Relaxed structures from a DFT study of the aqueous oxidation of the Si-Ge bond of SiH2(OH)-GeH3 (a cluster model of SiGe) by ClO⁻; 3 further explicit waters

They can include metastable forms and fragments. Learned potentials proposed many of the starting structures.

The reactants' complex (1 Cl, 1 Ge, 12 H, 5 O and 1 Si atoms, charge -1, singlet), relaxed in B3LYP-D4 in a continuum of water:
20
pbc="F F F"
O -1.174 0.54 -1.211
Si -1.907 0.762 0.255
Ge -0.756 -0.403 2.001
O 1.376 0.689 -1.109
Cl 2.043 1.131 -2.608
O -0.832 -2.207 -1.902
O 1.682 -1.916 -0.658
O 1.555 2.658 0.697
H -0.151 0.635 -1.223
H -3.293 0.242 0.127
H -1.991 2.207 0.606
H 0.703 0.08 2.144
H -1.455 -0.182 3.362
H -0.717 -1.924 1.735
H 0.053 -2.239 -1.474
H -1.1 -1.276 -1.76
H 1.553 -2.029 0.296
H 1.624 -0.927 -0.806
H 1.515 1.934 0.013
H 1.272 2.223 1.515

The products' complex (1 Cl, 1 Ge, 12 H, 5 O and 1 Si atoms, charge -1, singlet), relaxed in B3LYP-D4 in a continuum of water:
20
pbc="F F F"
O 0.389 -0.931 2.221
Si -1.085 -0.843 1.498
Ge -0.388 -2.451 -1.163
O -1.009 -1.075 -0.125
Cl 2.445 1.177 1.347
O -0.02 2.956 0.538
O -0.763 1.308 -1.589
O 1.963 0.557 -1.772
H 1.073 -0.258 1.963
H -1.696 0.492 1.687
H -1.889 -1.907 2.139
H -0.57 -1.935 -2.593
H 1.081 -2.674 -0.78
H -1.273 -3.663 -0.837
H 0.752 2.431 0.855
H -0.679 2.871 1.245
H -0.571 1.948 -0.864
H -0.96 0.472 -1.114
H 2.182 0.703 -0.827
H 1.018 0.822 -1.826

An intermediate (1 Cl, 1 Ge, 12 H, 5 O and 1 Si atoms, charge -1, singlet), relaxed in B3LYP-D4 in a continuum of water:
20
pbc="F F F"
O 2.28 -0.355 0.026
Si 1.113 0.874 -0.546
Ge -0.177 -0.784 -1.763
O -0.312 2.007 -1.12
Cl -0.172 3.676 -0.676
O -1.529 -0.731 2.268
O -2.461 1.101 0.321
O 1.016 -1.891 1.847
H 1.538 -1.361 1.187
H 2.096 1.697 -1.306
H 0.849 1.28 0.859
H 0.779 -1.562 -2.709
H -0.761 -1.851 -0.804
H -1.355 -0.304 -2.645
H -0.639 -1.084 2.049
H -1.768 -0.115 1.542
H -3.021 0.614 -0.302
H -1.722 1.454 -0.234
H 1.509 -1.812 2.677
H 2.736 -0.852 -0.67
